HfCl4 adsorbed on Si(111) with monolayer OH termination of the top Si atoms, non-dissociative adsorption, θ = 0.87 nm⁻² / r2SCAN+rVV10 (remark: an idealized termination) / VL shift upon adsorption: 1.34 eV
amorphous indium-gallium oxide (3:1 In:Ga), O atom (bonded to 3 In; to 4 In without the defect; 2.87 Å from the defect) at interstitial H (charge -1; as a hydroxyl; nearest metals Ga at 2.5 Å, In at 2.6 Å, In at 2.9 Å, Ga at 3.0 Å and In at 3.1 Å) / DFT-r2SCAN (remark: not checked against measurements; a learned potential made the glass; metals trap two of the electrons, and in HSE06 such forms are almost never as stable as charge +1; without the cell's charged background, about 0.2 eV higher per unit of positive charge; with the core hole its sign may differ) / initial-state ΔBE(O 1s) vs. the O mean in the defect-free film: 0.05 eV / initial-state O 1s core-level binding energy shift relative to the same atom in the defect-free structure: 0.13 eV
monoclinic HfO2 in P21/c, C_Hf center, chemical potentials referenced to the elemental phases / rev-vdW-DF2 with HSE06 band edges (remark: not checked against measurements) / formation energy for EF in the middle of the band gap: 9.04 eV / lowest-formation-energy charge state at midgap: 0.00 e
Mo-terminated A15 Mo3Si(110) with a flat, clean surface, cut with its top layer 0.86 Å above the next (Mo) layer, termination variant 1, primitive surface cell / PBEsol + Boltzmann transport (remark: the same calculation in r2SCAN missed its lab check on pure metals) / 1 − p, with p the Fuchs specularity parameter (0 for specular reflection): 0.346 / resistivity size-effect coefficient per surface, Δρ × t, thick-film limit, average over current directions: 5.98 μΩ cm nm / surface-scattering contribution to the resistivity–thickness product per surface, thick-film limit, current along [001]: 2.57 μΩ cm nm / surface-scattering contribution to the resistivity–thickness product per surface, thick-film limit, current along [1-10]: 9.29 μΩ cm nm / surface diffuseness 1 − p of the unrelaxed structure (0 = fully specular): 0.398 / thickness-normalised excess resistivity Δρ·d for one surface of a thick film, 100% diffuse scattering: 17.30 μΩ cm nm
beta-Si3N4, nearest-neighbor Al_Si–O_i pair, charge +1, spin 1, about C1 symmetry, nucleus: N with 2 Si at 1.77 to 1.78 Å and 1 Al at 1.88 Å, with the most spin / DFT-HSE06 / nitrogen-14 hyperfine interaction tensor eigenvalue closest to zero: -4.37 MHz / intermediate-magnitude principal value of the ¹⁴N hyperfine tensor: -4.60 MHz / principal ¹⁴N hyperfine coupling constant of largest magnitude: 44.7 MHz / core-polarization correction to the ¹⁴N Fermi-contact hyperfine coupling: -16.4 MHz
CF on the (211) surface of iridium / r2SCAN+rVV10//rev-vdW-DF2 (remark: the same calculation in rev-vdW-DF2 missed its lab check) / E_f [CH4(g)/HF(g)/H2(g) reference]: 1.11 eV
Si0.5Ge0.5(100)-2×1 capped with one H per dimer atom, etch step (*Ge)2(*SiH)GeH + HCl(g) → (*Ge)(*SiH)GeHCl + *GeH (HCl breaking the Ge-Ge back bond), periodic surface cell, 1.22 nm² in area / ωB97M-V//r2SCAN+rVV10 (remark: not checked against measurements; one random arrangement of the alloy) / adsorption energy before reaction (negative if bound): -0.22 eV / ΔE_rxn (separated reactants → product): 0.09 eV
wet-etch step in which HF in water breaks the Ge-Si bond of the SiGe cluster model Ge(OH)3-SiH3, 1 M etchant, 3 more waters treated explicitly, associative channel / ωB97M-V/SMD//B3LYP-D4 (remark: this method missed its lab check) / electronic energy of the post-reactive complex measured from the reactants at infinite separation: -65.3 kJ mol⁻¹
Cu2O(100) with 5.6×10¹⁴ cm⁻² bridging OH (copper native oxide model), MoOCl4 adsorbed, 1.43 nm² of surface per supercell / r2SCAN+rVV10 (remark: not checked against measurements; an electron probably moves on adsorption) / adsorption energy for molecular (undissociated) adsorption, negative if favorable: -2.82 eV
amorphous MoO3 with 4.1 OH per nm² (a model of molybdenum's native oxide), reaction OH* + H2 → H* + H2O, 1.46 nm² cell / ωB97M-V//r2SCAN+rVV10 (remark: not checked against measurements; one patch of a glass that a learned potential made) / reaction energy before product desorption, relative to the separated reactants: 1.11 eV
tellurium-doped HfO2, orthorhombic, space group Pbcn (No. 60), 3.12% cation-site doping, σ = 0, single SQS configuration, Hf31TeO64 / DFT-r2SCAN (remark: not checked against measurements) / energy relative to the polar orthorhombic Pca2_1 phase: 25.6 meV per formula unit
monoclinic P21/c Hf0.5Zr0.5O2 with 3.12% cation-site Mg doping and 1.56% of O sites vacant for charge compensation, Zr16Hf15MgO63 SQS supercell, one configuration, matched to the polar phase's (001) plane at -1% biaxial strain, own lowest-energy orientation / r2SCAN+rVV10 / density ρ: 7.895 g/cm³ / effective polar phonon frequency: 358 cm^-1
the gas-phase dissociative ionization e⁻ + ZnH(NEt2) → Zn(NEt2) + H⁺ + 2 e⁻ / ωB97M-V//ωB97X-D3(BJ) (remark: not checked against measurements) / thermodynamic threshold (T = 0 K): 17.00 eV
gaseous VO2F, name: fluorodioxovanadium / ωB97M-V//ωB97X-D3(BJ) / V 3d weight in the excess-electron MO of the relaxed anion: 70 % / V 4s weight in the excess-electron MO of the relaxed anion: 17 % / O 2p weight in the excess-electron MO of the relaxed anion: 11 % / r_rms (added-electron orbital, anion at its optimized geometry): 1.2 Å
aqueous cleavage of the Si-O bond of SiH-O at a corner of the cage Si4O6, whose other corners bear H (a cluster model of hydrogen silsesquioxane) by OH⁻, 1 M etchant, 3 more waters treated explicitly, associative channel / ωB97M-V/SMD//B3LYP-D4 (remark: this method missed its lab check; rough, as its top isn't a saddle) / effective activation Gibbs energy at 25 °C (maximum rise above the lowest preceding minimum, reactants included): 43.5 kJ mol⁻¹ / common logarithm of the transition-state theory (TST) rate per bond per second in 1 molar etchant at 25 °C: 5.2 / log10 of the dilute-limit bimolecular TST rate constant per bond in M⁻¹ s⁻¹ at 25 °C: 5.2
gas-phase dissociation InH3(NMe3) → InH3 + NMe3 / r2SCAN-D4//ωB97X-D3(BJ) (remark: not checked against measurements) / BDE at 0 K: 0.94 eV
polar o-phase (Pca21) HfO2 (001) film with 6 layers of metal ions and vacuum on both sides, polar axis c, 1×2 cell, with 2 × (OH⁻ added on the positive face and H⁺ added on the negative face), doped with 1 La for Hf and 1 F for O per 52 Å² cell, dopants in the outermost cation layer at the polarization's positive face / r2SCAN on r2SCAN+rVV10 geometries (remark: not checked against measurements; sensitive to the arrangement of H) / change in the vacuum level difference across the slab relative to the undoped slab (positively polarised face minus negatively polarised face): 0.04 eV
2H-phase WSe2 (P63/mmc) with 12.5% substitution of Nb for W (dopant density 2.0×10²¹ cm⁻³), bulk layered compound, periodic impurities in the neutral charge state, lattice vectors from r2SCAN+rVV10 before doping, SOC off / HSE06 on r2SCAN+rVV10 geometries (remark: this method missed its lab check; the sampled k-points may miss some valleys) / hole optical effective mass (undoped host, same hole concentration, jellium background): 0.798 m0 / bare plasma energy of the undoped host with the same number of holes in jellium: 1.87 eV
reactant complex of the gas-phase reaction Ru(C2H5)Cp(CO)2 + Si(OH)(CH3)(OSiH3)2 → Ru(OSi(CH3)(OSiH3)2)Cp(CO)2 + C2H6, singlet; second reactant: a molecular model of a silanol beside a methyl; surface modeled: a low-k organosilicate / ωB97X-D3(BJ) / r_H–C (bond formed during the reaction): 2.62 Å / MBO of the H–C bond that forms in the reaction: 0.00
amorphous In-Ga-Zn-O (In:Ga:Zn = 4:1:1), O atom (bonded to 4 In; 2.84 Å from the defect) at interstitial H (charge -1; as H on metal; nearest metals In at 1.9 Å, In at 2.1 Å, In at 2.9 Å, In at 3.0 Å and Zn at 3.4 Å) / LAK on r2SCAN geometries (remark: such values missed their lab check; a learned potential made the glass; usually not the lowest form at this charge) / oxygen-17 quadrupolar coupling C_Q: -0.82 MHz
clean (0001) facet of Ru, reaction HfCp(OMe)3 → C8H13HfO3* + H* (by C-H scission; HfCp(OMe)3 = (cyclopentadienyl)trimethoxohafnium) at a full inhibitor layer of acetylacetone (enol) (bound by Hacac → C5H7O2* + ½ H2; 2.5 per nm²), less one molecule per cell,, 1.57 nm² of surface per supercell / rev-vdW-DF2//r2SCAN+rVV10 (remark: not checked against measurements; an unconfirmed saddle; other bonds change too) / transition-state energy relative to the separated reactants: -0.20 eV / activation barrier from the adsorbed state: 0.59 eV / shift of the transition-state energy by the inhibitor, inhibited less uninhibited surface, each at its best site: 1.64 eV
amorphous form of In2O3, O atom (bonded to 4 In; 3.24 Å from the defect) at an O vacancy (charge 0; the missing O was bonded to 4 In; nearest metals In at 1.6 Å, In at 2.1 Å, In at 2.1 Å and In at 2.7 Å) / LAK on r2SCAN geometries (remark: such values missed their lab check; a learned potential made the glass; it may ionize in a larger cell) / oxygen-17 quadrupolar coupling C_Q: -3.01 MHz
gas-phase dissociative ionization e⁻ + HfI(NMe2) → Hf(NMe2) + I⁺ + 2 e⁻ / ωB97M-V//ωB97X-D3(BJ) (remark: not checked against measurements; includes a large, rough spin-orbit shift) / thermodynamic threshold (T = 0 K): 13.90 eV
GaN, Sb_N center, charge +2, spin 1, about C1 symmetry, nucleus: Ga with 3 N at 1.89 to 1.92 Å and 1 Sb at 2.47 Å, 2.47 Å from the atom with the most spin / DFT-HSE06 (remark: the ground state is unsure; the isotropic part lacks core polarization) / isotropic hf interaction constant a of ⁶⁹Ga: -43.9 MHz / axial hyperfine coupling constant b of ⁶⁹Ga (with A∥ = a + 2b): 12.4 MHz